Computed values

LaIr2Si2 (P4/nmm) | DFT (PBE) | formation energy per atom -1.02 eV per atom